Computed values

Ir(100) contact to single-layer WS2
functional: r2SCAN+rVV10 with HSE06 band edges
remark: this method failed a lab check: a barrier's change between two contacts, against spectra
electron Schottky barrier: 0.935 eV
hole Schottky barrier: 1.132 eV

Cmcm YGe3(010) on P4/nmm CaHI(001)
functional: r2SCAN+rVV10
shortest interatomic distance across the interface: 3.22 Å
interface dipole: -0.16 eV

Ar(110) [Fm-3m] on YFeO3(100) [Pnma]
functional: r2SCAN+rVV10 with HSE06 band edges
valence band discontinuity ΔEv (positive if higher in Ar): -4.49 eV
conduction band discontinuity ΔEc (positive if higher in Ar): 2.30 eV

Zr5Ge3 on AlP(001)
functional: r2SCAN
specific interfacial energy: 0.53 J m⁻²

TiC on InAlP2(001)
functional: r2SCAN
specific interfacial energy: 0.74 J m⁻²

Pb(001) on Al-ended Ti2AlN(0001) (211 MAX structure)
functional: r2SCAN+rVV10
ideal work of separation (W_sep): 1.30 J m⁻²
W_adh (upper limit 2 × metal surface energy): 0.93 J m⁻²
θc: 0 °
interfacial spacing d: 2.56 Å

Fm-3m PbS(111) on R3m MoS2(0001)
functional: r2SCAN+rVV10
separation work: 0.26 J m⁻²
shortest interatomic distance across the interface: 3.27 Å
interface dipole: -0.59 eV

ScIr–InAs(100) interface
functional: r2SCAN
specific interfacial energy: 0.28 J m⁻²

largely disordered Pb3V/a-HfO2 interface, with 2 O/nm² at the interface
functional: r2SCAN
remark: a learned potential made the glass
vacuum work function of the separated metal slab: 4.731 eV
work of separation with slabs frozen at the interface geometry: 1.767 J m⁻²

Zn substituting for Ge at the interface between GaAs and the Ge(001) substrate, 1.55×10¹⁴ per cm²
functional: HSE06
energy change on moving the impurity from the main interface site to a substitutional site in the germanium interior: 0.71 eV
energy of the substitutional solute in the first atomic layer on the Ge side, relative to the primary interface site: 0.00 eV

Ir4Si5(100) [P2_1/m] grown on InAs(110) [F-43m]
functional: r2SCAN+rVV10
remark: this method failed a lab check: work of separation
separation work: 1.33 J m⁻²

PtSe2(0001) [P-3m1] grown on LaAlO3(0001) [R-3c]
functional: r2SCAN+rVV10
remark: this method failed a lab check: work of separation
separation work: 0.34 J m⁻²

P-4m2 InGaAs2(112) [zincblende (110)] on I-42d CuGaTe2(110), fit 2
functional: r2SCAN+rVV10
separation work: 1.19 J m⁻²
shortest interatomic distance across the interface: 2.35 Å
interface dipole: -0.02 eV

C2/c Pd5B2(100) on Fm-3m PbF2(111)
functional: r2SCAN+rVV10
remark: this method failed a lab check: work of separation
separation work: 0.87 J m⁻²

I-42d AgGaS2(110) on I-42d AgAlS2(110), fit 3
functional: r2SCAN+rVV10
remark: this method missed its lab check
valence band discontinuity ΔEv (positive if higher in AgGaS2): 0.26 eV
conduction band discontinuity ΔEc (positive if higher in AgGaS2): -0.69 eV

La2BiO2(103) [I4/mmm] grown on BaAg2(011) [Imma]
functional: r2SCAN+rVV10
separation work: 0.92 J m⁻²
shortest interatomic distance across the interface: 2.56 Å
ΔΦ (La2BiO2 relative to BaAg2): 1.28 eV

Pt2Si(112) [I4/mmm] grown on AgAlO2(10-10) [P6_3/mmc]
functional: r2SCAN+rVV10
remark: this method failed a lab check: work of separation
separation work: 1.23 J m⁻²

Ti–CdTe(001) interface
functional: r2SCAN with HSE06 band edges
remark: this method failed a lab check: a barrier's change between two contacts on one III–V crystal; this method failed a lab check: a barrier's change between two nitrides or other such compounds on Si or Ge
electron Schottky barrier: 0.26 eV
hole Schottky barrier: 0.99 eV
experiment: Ti on CdTe: Schottky barrier for holes = 1.15 eV

BaF2(111) [Fm-3m] grown on graphene
functional: r2SCAN+rVV10
remark: this method missed its lab check
out-of-plane electronic dielectric constant of the film: 2.30

LaRh(010) [Cmcm] grown on HoHg(100) [Pm-3m]
functional: r2SCAN+rVV10
separation work: 2.09 J m⁻²
shortest interatomic distance across the interface: 2.78 Å
ΔΦ (LaRh relative to HoHg): -0.58 eV

Ca4Al6O13(100) [I-43m] grown on LuNiSb(100) [F-43m]
functional: r2SCAN+rVV10
separation work: 1.49 J m⁻²
shortest interatomic distance across the interface: 2.03 Å
interface dipole: -1.22 eV

F-43m SiC(110) on F-43m TbNiSb(110)
functional: r2SCAN+rVV10
separation work: 2.60 J m⁻²
shortest interatomic distance across the interface: 2.02 Å
interface dipole: 1.41 eV

TaO2(110) [P4_2/mnm] grown on SrAu2O4(112) [I4_1/a]
functional: r2SCAN+rVV10
shortest interatomic distance across the interface: 1.77 Å
interface dipole: -1.60 eV

W0.5Mo0.5S2/ZrSeS heterobilayer
functional: r2SCAN+rVV10 with HSE06 band edges
remark: this method failed a lab check: barrier for holes
valence band discontinuity ΔEv (positive if higher in ZrSeS): -0.154 eV